TaSnAsO6 (space group P312) by PBEsol -> heat of formation -1.9 eV per atom
calcium platinum hydride Ca2PtH4 (space group I4/mmm) by PBEsol -> heat of formation -0.7 eV per atom
scandium carbide Sc3C2 (space group P-3m1) by RPA@r²SCAN -> heat of formation -0.6 eV per atom
Au2B (space group Pnnm) by r2SCAN -> heat of formation 0.5 eV per atom
intermetallic BaCa2Al (space group P4/mmm) by r2SCAN -> heat of formation -0.1 eV per atom
intermetallic WRuIrRh (space group Pmmm) by AM05 -> heat of formation -0.2 eV per atom
intermetallic Pt4InSn7 (space group P-43m) by r2SCAN -> heat of formation -0.5 eV per atom
WVSe2Te2 (space group P3m1) by SCAN+rVV10 -> heat of formation -0.4 eV per atom
barium orthosilicate (space group Fddd) by PBEsol -> heat of formation -3.0 eV per atom [lab value: Ba2SiO4 (Pnma): formation enthalpy = -549.03 kcal/mol (298 K)]
lead mercury telluride Pb3HgTe4 (space group Pm) by TM (remark: doubtful: it includes the strain energy of another functional's geometry) -> heat of formation -0.1 eV per atom
copper silicide CuSi2 (space group Fm-3m) by r2SCAN -> heat of formation 0.3 eV per atom
intermetallic La2Au3Zn (space group Pmm2) by MACE-MPA-0 (machine-learned potential) -> heat of formation -0.8 eV per atom
NaAgPbSnCl6 (space group R3) by LDA (remark: doubtful: it includes the strain energy of another functional's geometry) -> heat of formation -1.2 eV per atom
molybdenum tantalum vanadium carbide Mo2TaVC2 (space group Cm) by PBEsol -> heat of formation -0.3 eV per atom
strontium lutetium iron oxide Sr2LuFeO6 (space group Fm-3m) by WC (remark: not the ground state; doubtful: it includes the strain energy of another functional's geometry) -> heat of formation -2.5 eV per atom
Ge3Pb2C3 (space group Fmm2) by MS2 -> heat of formation 1.0 eV per atom
ZrNH (space group F-43m) by LDA -> heat of formation -1.4 eV per atom
AlNaP2Se3S3 (space group P1) by rVV10 -> heat of formation -0.6 eV per atom
vanadium tungsten nitride VWN2 (space group Pmm2) by SCAN+rVV10 -> heat of formation -0.9 eV per atom
sodium chloride NaCl2 (space group I4/mmm) by MACE-MPA-0 (machine-learned potential) -> heat of formation -1.3 eV per atom
AuGeAs (space group P3m1) by RPA@r²SCAN (remark: doubtful: it includes the strain energy of another functional's geometry) -> heat of formation 0.2 eV per atom
nickel cadmium oxide NiCd3O4 (space group Pmmm) by HSE06 -> heat of formation -1.1 eV per atom
Hg3ZnTe4 (space group Amm2) by PET-OMat-S (machine-learned potential) -> heat of formation -0.2 eV per atom
tantalum nickel boride TaNi2B2 (space group I4/mmm) by r²SCAN+rVV10 -> heat of formation -0.6 eV per atom
zinc-blende beryllium selenide (space group F-43m) by LDA -> heat of formation -0.8 eV per atom
Hf2ZrSnS8 (space group C2/m) by HSE06 (remark: doubtful: it includes the strain energy of another functional's geometry) -> heat of formation -1.4 eV per atom
Ga7PAs5Sb (space group R3m) by r2SCAN -> heat of formation -0.4 eV per atom
Cd5HgSTe5 (space group P3m1) by PET-OMat-S (machine-learned potential) -> heat of formation -0.4 eV per atom
intermetallic V5Ir (space group Cmmm) by PBEsol -> heat of formation -0.4 eV per atom
NbAl (space group Cmcm) by r²SCAN+SOC -> heat of formation -0.3 eV per atom
intermetallic OsGaIn (space group I4mm) by PBEsol -> heat of formation 0.1 eV per atom
AlBAs2 (space group Pmn21) by r2SCAN -> heat of formation -0.2 eV per atom